H-loss channel forming GeH(NH₂)⁻ in DEA to gaseous GeH₂(NH₂) by PBE0-D3(BJ)//ωB97X-D3(BJ) (remark: not checked against measurements) -> reaction threshold energy from thermochemistry at 0 K 1.50 eV
amorphous InGaZnO₄ with a low mass density of 5.24 g cm⁻³, O atom (neighbours Ga at 1.88 Å (which has 4 O), In at 2.10 Å (6 O), Zn at 2.22 Å (5 O), In at 2.36 Å (5 O); 2.82 Å from the defect) at an O vacancy (charge +2; the missing O was bonded to 1 In, 1 Ga and 2 Zn; nearest metals In at 2.3 Å, Zn at 2.4 Å, Zn at 2.5 Å, Ga at 2.8 Å and Zn at 3.4 Å) by r2SCAN meta-GGA (remark: such values missed their lab check; a learned potential made the glass) -> C_Q (e²qQ/h) of ¹⁷O 2.66 MHz, quadrupole asymmetry parameter η 0.69